Computed values

| compound | space group | system | method | remark | result |
|---|---|---|---|---|---|
| ordered Ta0.5Nb0.5N | #44 | (001) in-plane biaxial strain of -3%, no out-of-plane cell relaxation | WC | doubtful: the gap is so narrow that the bands may be crossed or inverted | calculated smallest valence-to-conduction band gap at the same k-point 0.900 eV |
| Cs3RhF6 | #12 | - | SevenNet-0 (machine-learned potential) | - | formation enthalpy -2.3 eV per atom |